crystal & symmetry & case & method & result & expt. \\
\hline
β-MnO$_2$ & P4$_2$/mnm, no. 136 & uniaxial strain ε = +0.75% along [110] & PBEsol & lattice constant a 4.394 Å; cell length c 2.824 Å; ρ$_{calc}$ 5.295 g/cm^3; mean NN distance 1.867 Å; shortest O–X distance (X in the first shell) 1.865 Å; distance from oxygen to the furthest atom in its first coordination sphere 1.892 Å & unstrained MnO2 (pyrolusite, P42/mnm): a = 4.388, c = 2.865 Å (298 K, X-ray diffraction), density = 5.03 g/cm³ (298 K) \\
FeWO3F2 & Cmcm & - & PBE+U & lattice constant a 3.756 Å; b-axis lattice constant 10.33 Å; cell length c 9.918 Å & - \\
Fe$_2$ScP$_2$ & P4/nmm, no. 129 & - & PBE & lattice constant a 3.836 Å; cell length c 8.881 Å & - \\
BiNaSSe & I4$_1$md, no. 109 & biaxial ε$_∥$ = -1.5%, (110) plane & PBE & lattice constant a 5.810 Å; cell length c 11.88 Å; ρ$_{calc}$ 5.686 g/cm^3; mean NN distance 2.848 Å; shortest S–X distance (X in the first shell) 2.790 Å; distance from sulfur to the furthest atom in its first coordination sphere 2.980 Å & - \\
ordered Rb$_{0.5}$Li$_{0.5}$TaO$_3$ & Fm-3m, no. 225 & pressure: 2.5 GPa & PBEsol & lattice constant a 7.933 Å; ρ$_{calc}$ 7.322 g/cm^3; mean NN distance 2.148 Å & - \\
TiSi$_2$ & Immm, no. 71 & - & PBEsol & lattice constant a 2.930 Å; b-axis lattice constant 3.391 Å; cell length c 8.339 Å; ρ$_{calc}$ 4.170 g/cm^3; mean NN distance 2.624 Å & TiSi2 (Fddd): density = 4.07 g/cm³ \\
ordered GaTe$_{0.5}$Se$_{0.5}$ & R3m, no. 160 & pressure: 2 GPa & PBE+D3(BJ) & lattice constant a 3.887 Å; cell length c 23.52 Å; ρ$_{calc}$ 5.601 g/cm^3; mean NN distance 2.489 Å; shortest Ga–X distance (X in the first shell) 2.416 Å; distance from gallium to the furthest atom in its first coordination sphere 2.614 Å & - \\
ordered Mg$_{0.5}$Cd$_{0.25}$Zn$_{0.25}$O & Pm, no. 6 & - & PBEsol & lattice constant a 5.327 Å; b-axis lattice constant 3.325 Å; cell length c 5.817 Å; ρ$_{calc}$ 4.681 g/cm^3; mean NN distance 1.991 Å; lattice angle β of the conventional cell 90.41 ° & - \\
trigonal Se & P3$_2$21, no. 154 & biaxial ε$_∥$ = -1.6%, (0001) plane & PBE+D3(BJ) & lattice constant a 3.993 Å; cell length c 5.178 Å; ρ$_{calc}$ 5.502 g/cm^3; mean NN distance 2.451 Å; shortest Se–X distance (X in the first shell) 2.451 Å; distance from selenium to the furthest atom in its first coordination sphere 2.451 Å & unstrained Se (A8, P3121): a = 4.35, c = 4.96 Å; unstrained Se (P3121): density = 4.82 g/cm³ (298 K) \\
Mg2SSe & P-4m2 & -1% uniaxial strain along [110] & PBEsol & lattice constant a 4.086 Å; cell length c 5.808 Å; ρ$_{calc}$ 2.734 g/cm^3; mean NN distance 2.485 Å; shortest S–X distance (X in the first shell) 2.463 Å; distance from sulfur to the furthest atom in its first coordination sphere 2.463 Å & - \\
Ti2N2O & Cc & -1.2% biaxial strain in the (001) plane & PBE & lattice constant a 8.673 Å; b-axis lattice constant 5.104 Å; cell length c 5.584 Å; ρ$_{calc}$ 4.422 g/cm^3; mean NN distance 1.880 Å; shortest N–X distance (X in the first shell) 1.853 Å & - \\
ordered Zr$_{0.5}$Ti$_{0.5}$Si$_2$ & Amm2, no. 38 & uniaxial strain ε = +1% along [010] & PBE & lattice constant a 3.618 Å; b-axis lattice constant 3.660 Å; cell length c 14.19 Å; ρ$_{calc}$ 4.444 g/cm^3; mean NN distance 2.550 Å; shortest Ti–X distance (X in the first shell) 2.629 Å & - \\
VTaO$_5$ & I4mm, no. 107 & pressure: 4 GPa & PBE & lattice constant a 5.101 Å; cell length c 9.010 Å; ρ$_{calc}$ 4.419 g/cm^3; mean NN distance 1.792 Å; shortest Ta–X distance (X in the first shell) 1.864 Å; distance from tantalum to the furthest atom in its first coordination sphere 1.919 Å & - \\
CuCl$_2$ & P2$_1$/c, no. 14 & - & PBE+D3(BJ) & lattice constant a 3.736 Å; b-axis lattice constant 5.601 Å; ρ$_{calc}$ 3.884 g/cm^3; mean NN distance 2.302 Å; lattice angle β of the conventional cell 119.6 °; shortest distance between copper and a neighbouring atom 2.302 Å & CuCl2 (C2/m): density = 3.386 g/cm³ (anhydrous) \\
ordered InP$_{0.5}$Sb$_{0.5}$ & P3m1, no. 156 & - & LDA & lattice constant a 4.330 Å; cell length c 7.161 Å; ρ$_{calc}$ 5.461 g/cm^3; mean NN distance 2.600 Å; shortest Sb–X distance (X in the first shell) 2.729 Å; distance from antimony to the furthest atom in its first coordination sphere 2.797 Å & - \\
PtCoLa$_2$Si$_2$ & Pmmn, no. 59 & - & PBE & lattice constant a 4.275 Å; b-axis lattice constant 14.67 Å; cell length c 7.929 Å & - \\